Compound	System	Theory	Remark	Bader atomic charge of Zr [e]	Summed ligand Bader charge [e]	Δz(Zr), outward positive [angstrom]	Shortest bond length between the Zr atom and the surface [angstrom]	CN of Zr to the surface (remaining bonds, excluding ligands)
fluorine-terminated m-ZrO2(-111) with a F surface density of 18.0 nm⁻²	top Zr atom (originally bonded to already come out onto the surface, 6.4 Å from its site, and has 6 F) carrying 4 I (the surface has 4 F fewer), surface: rebuilt, cell area: 1.33 nm²	r²SCAN+rVV10	a state may be metastable; includes a rearrangement of the surface; the surface has many rebuilt forms, and lower ones may exist; the surface is metastable, as it has a lower form	2.21	-1.94	0.40	2.17	2
β-phase ZrF4(100) with a single added ZrF4 unit	added Zr atom (originally bonded to 6 F) carrying 1 PMe3, 1.54 nm² slab cell	r²SCAN+rVV10	a state may be metastable	2.75	0.27	0.14	2.10	4